DFT results

- amorphous HfO2 with 6.7 OH per nm², reaction O-H* + Hf(MeCp)2Me2 → O-Hf(MeCp)Me2* + MeCpH (Hf(MeCp)2Me2 = dimethylbis(methylcyclopentadienyl)hafnium) at a full inhibitor layer of bis(dimethylamino)dimethylsilane (bound by SiMe2(NMe2)2 + H* → SiC4H12N* + C2H7N; 1.7 per nm²), less one molecule per cell,, 1.19 nm² cell, gas at 10 Pa: transition-state theory on rev-vdW-DF2//r2SCAN+rVV10 (remark: not checked against measurements; an unconfirmed saddle; one patch of a glass that a learned potential made; with estimated vibrations) base-10 logarithm of the unimolecular rate constant from the adsorbed state in s⁻¹ at 250 °C -9.5
- amorphous SiO2 with 4.1 OH per 100 Å² of surface, reaction imidazole → N2C3H3* + H* (by N-H scission, opening one of the surface's Si-O bonds), 1.45 nm² cell, gas at 10 Pa: transition-state theory on HSE06-D3(BJ)//r2SCAN+rVV10 (remark: r2SCAN+rVV10 missed its lab check on sticking probabilities; one patch of a glass that a learned potential made; the slab has a lower form; with estimated vibrations) base-10 logarithm of the unimolecular rate constant from the adsorbed state in s⁻¹ at 250 °C -11.6
- clean tungsten (110) surface, reaction Hf(MeCp)2Me(OMe) → Hf(MeCp)2(OMe)* + Me* (Hf(MeCp)2Me(OMe) = methoxo(methyl)bis(methylcyclopentadienyl)hafnium) at a full inhibitor layer of 3-hexyne (bound by hexyne → C6H9* + ½ H2; 3.4 per nm²), 1.48 nm² cell, gas at 10 Pa: transition-state theory on rev-vdW-DF2//r2SCAN+rVV10 (remark: not checked against measurements; with estimated vibrations) base-10 logarithm of the unimolecular rate constant from the adsorbed state in s⁻¹ at 250 °C -17.4
- clean ruthenium (0001) surface, reaction [CH3S]* + HfCp(NMe2)3 → NMe2* + [CH3S]Hf(C5H5)(NMe2)2 (HfCp(NMe2)3 = (cyclopentadienyl)tris(dimethylamido)hafnium) at a full inhibitor layer of methanethiol (bound by MeSH → CH3S* + ½ H2; 6.3 per nm²), less one molecule per cell,, 1.57 nm² cell, gas at 10 Pa: transition-state theory on rev-vdW-DF2//r2SCAN+rVV10 (remark: not checked against measurements; an unconfirmed saddle; with estimated vibrations) base-10 logarithm of the unimolecular rate constant from the adsorbed state in s⁻¹ at 250 °C -12.8
- amorphous Si3N4 with 4.3 NH2 and 4.3 NH per nm², reaction RuO4 → RuO4* (in which the surface's Si-N bond parts) at a full inhibitor layer of butyltrihydroxysilane (bound by Si(nBu)(OH)3 + NH2* → SiC4H11O3* + NH3; 3.4 per nm²), less one molecule per cell,, 1.16 nm² cell, gas at 10 Pa: transition-state theory on rev-vdW-DF2//r2SCAN+rVV10 (remark: not checked against measurements; a structure isn't fully relaxed; from a constrained structure, not a true saddle; its edge-sharing tetrahedra may be unusually reactive; one patch of a glass that a learned potential made; other bonds change too; the reference layer relaxed to a lower form; the slab has a lower form; with estimated vibrations) base-10 logarithm of the unimolecular rate constant from the adsorbed state in s⁻¹ at 250 °C -31.4
- amorphous Al2O3 with 7.2 OH per nm², reaction O-H* + Mo(MeCp)(CO)2(NO) → O-Mo(CO)2(NO)* + MeCpH (Mo(MeCp)(CO)2(NO) = dicarbonyl(methylcyclopentadienyl)(nitrosyl)molybdenum) at a full inhibitor layer of aniline (bound by aniline + OH* → C6H6N* + H2O; 4.5 per nm²), 1.11 nm² cell, gas at 10 Pa: transition-state theory on optB88-vdW//r2SCAN+rVV10 (remark: not checked against measurements; from a constrained structure, not a true saddle; one patch of a glass that a learned potential made; the slab has a lower form; with estimated vibrations) base-10 logarithm of the unimolecular rate constant from the adsorbed state in s⁻¹ at 250 °C -61.7